Q: What does PET-MAD-S 1.6 (machine-learned potential) give for ordered Sn₀.₅Ge₀.₅Se₀.₅Te₀.₅ [R-3m] (R-3m-type order, 12% pairs of dissimilar atoms)?
A: The configurational energy relative to the ordered R-3m structure containing 25% unlike pairs is -0.197 meV/atom.

Q: What does DFT (LDA) give for ordered PbS₀.₅Te₀.₅ [R-3m] (R-3m-type order, 38% pairs of dissimilar atoms) (remark: doubtful: it includes the strain energy of another functional's geometry)?
A: The configurational energy relative to the ordered R-3m structure containing 25% unlike pairs is -0.299 meV/atom.